Simulation summary

crystal & space group & case & functional & mean distance to the nearest neighbour [Å] & distance between the film's outermost nuclei [Å] & shortest distance between two atoms [Å] \\
\hline
NiCu3(11-20) surface & R-3m, rhombohedral & 7.5 Å thick & DFT-PBEsol & 2.416 & 6.149 & 2.324 \\
α-gallium oxide(0001) surface & - & 9.0 Å thick & DFT-PBEsol & 1.880 & 6.846 & 1.782 \\